Simulation summary

Cs₃AgO₂ (Ibam, no. 72) / r2SCAN+D3(BJ) (remark: doubtful) / hole effective mass mh* harmonically averaged over directions: 2.834 m_0
CdSn2ZnO4 (Pm) / optB88-vdW / hole effective mass mh* harmonically averaged over directions: 0.661 m_0
BAl₃P₃As (P3m1, no. 156) / PBEsol+SOC / hole effective mass mh* harmonically averaged over directions: 0.327 m_0
B2NP (Pmn21) / r2SCAN / hole effective mass mh* harmonically averaged over directions: 0.352 m_0